First-principles data

| Formula | Symmetry | System | Method | Result |
|---|---|---|---|---|
| La3YSi4 | Amm2 | - | r2SCAN | N(E) within ~0.4 eV of EF 0.652 states/eV per atom; G_Hill 50.91 GPa; VRH Young's modulus 123.7 GPa; mixing enthalpy with respect to Cmcm LaSi and Cmcm YSi 9.751 meV/atom; Poisson's ratio (Voigt–Reuss–Hill average) 0.215; longitudinal acoustic velocity (polycrystalline average) 5.220 km s⁻¹ |
| ω-Ti | - | Li substitutional (LiTi) (14-fold site), 11.1% Li | LDA | N(E) within ~0.4 eV of EF 1.116 states/eV per atom |